First-principles data

With N12, we obtain for SnCdPbS3 in #156 an E_form of -0.38 eV per atom.